DFT results

r²SCAN run on TlCr5Te8 (space group C2/m) finished: density ρ = 6.46 g/cm^3, decomposition energy ΔEd (compound minus competing phases) = 5 meV atom⁻¹, cohesion energy = 3.14 eV atom⁻¹, N(EF) = 0.29 per eV per atom
r²SCAN run on AlN (space group Fm-3m) finished: density ρ = 4.14 g/cm^3, decomposition energy ΔEd (compound minus competing phases) = 168 meV atom⁻¹, cohesion energy = 5.65 eV atom⁻¹; vs measured: AlN (P63mc): cohesive energy 5.76 eV per atom (heats of formation); AlN (point group 6mm, P63mc): density 3.26 g/cm³
GGA-PBE run on CaSiH6 (space group R-3) finished: density ρ = 1.76 g/cm^3, decomposition energy ΔEd (compound minus competing phases) = 44 meV atom⁻¹, cohesion energy = 2.68 eV atom⁻¹
r²SCAN run on tetragonal NaCrVF6 (space group P42nm) finished: density ρ = 3.63 g/cm^3, decomposition energy ΔEd (compound minus competing phases) = 7 meV atom⁻¹, cohesion energy = 4.70 eV atom⁻¹
r2SCAN+D3 run on rhombohedral NaSbTe2 (space group R-3m) finished: density ρ = 5.39 g/cm^3, decomposition energy ΔEd (compound minus competing phases) = -28 meV atom⁻¹; vs measured: NaSbTe2 (cubic, Fm-3m): density 5.24 g/cm³ (X-ray density, metastable, quenched)
r²SCAN run on rhombohedral SrNi4O5 (space group R-3m) finished: density ρ = 6.52 g/cm^3, decomposition energy ΔEd (compound minus competing phases) = 144 meV atom⁻¹, cohesion energy = 4.85 eV atom⁻¹
r²SCAN run on rhombohedral Ta3C2N (space group R-3m) finished: density ρ = 14.72 g/cm^3, cohesion energy = 8.18 eV atom⁻¹, N(EF) = 0.269 per eV per atom
GGA-PBEsol run on cubic Ba2LaBiO6 (space group Fm-3m) finished: density ρ = 7.01 g/cm^3
r2SCAN+U run on rhombohedral Mn3Si2F6 (space group R-3m) finished: density ρ = 3.35 g/cm^3, decomposition energy ΔEd (compound minus competing phases) = 336 meV atom⁻¹
r²SCAN run on tetragonal CaCoN (space group P4/mmm) finished: density ρ = 4.16 g/cm^3, decomposition energy ΔEd (compound minus competing phases) = 22 meV atom⁻¹, cohesion energy = 4.55 eV atom⁻¹
r2SCAN+U run on tetragonal Sr3CaMn2O8 (space group P4mm) finished: density ρ = 5.13 g/cm^3, decomposition energy ΔEd (compound minus competing phases) = 9 meV atom⁻¹
GGA-PBE run on orthorhombic NaVO3 (space group Pnma) finished: density ρ = 2.65 g/cm^3, decomposition energy ΔEd (compound minus competing phases) = 27 meV atom⁻¹, cohesion energy = 5.47 eV atom⁻¹; vs measured: density 2.877 g/cm³ (β, metamunirite, synthetic, specific gravity)
r2SCAN+rVV10 run on trigonal RbCoGe2O6 (space group P-31m) finished: density ρ = 4.59 g/cm^3, cohesion energy = 4.94 eV atom⁻¹
r²SCAN run on CsTlSn2Te6 (space group P1) finished: density ρ = 5.35 g/cm^3, decomposition energy ΔEd (compound minus competing phases) = 19 meV atom⁻¹, cohesion energy = 2.70 eV atom⁻¹
r²SCAN run on monoclinic TiMoNi2B2 (space group P21/m) finished: density ρ = 7.66 g/cm^3, decomposition energy ΔEd (compound minus competing phases) = 63 meV atom⁻¹, cohesion energy = 5.91 eV atom⁻¹, N(EF) = 0.36 per eV per atom
r²SCAN run on tetragonal Zr2Ni2In (space group P42/mnm) finished: density ρ = 8.05 g/cm^3, cohesion energy = 5.16 eV atom⁻¹, N(EF) = 0.567 per eV per atom